First-principles data

Calculations on Nb2O5 (Pbam, orthorhombic) with BLYP yield an energy of formation of -2.84 eV per atom. Experimentally, Nb2O5 (phase not stated) has a formation enthalpy of -1898.7 kJ/mol. With AM05, we obtain for Sn3Ge3Se4Te2 (Cm, monoclinic) (remark: doubtful: it includes the strain energy of another functional's geometry) an energy of formation of -0.30 eV per atom. With HSE06, we obtain for Ca2BiAs (P4/mmm, tetragonal) (remark: doubtful: it includes the strain energy of another functional's geometry) an energy of formation of -0.90 eV per atom. Calculations on LaCu2O4 (I41/a, tetragonal) with BLYP (remark: doubtful: it includes the strain energy of another functional's geometry) yield an energy of formation of -1.69 eV per atom. Calculations on TiTa3NbC4 (Cm, monoclinic) with PBEsol yield an energy of formation of -0.75 eV per atom. With r2SCAN, we obtain for Ta7V6 (R-3m, rhombohedral) an energy of formation of -0.06 eV per atom. Calculations on MoWPt4 (Pmmn, orthorhombic) with rSCAN (remark: doubtful: it includes the strain energy of another functional's geometry) yield an energy of formation of -0.36 eV per atom. With PBEsol, we obtain for CsLi3Nb4S12 (Im-3, cubic) an energy of formation of -0.97 eV per atom.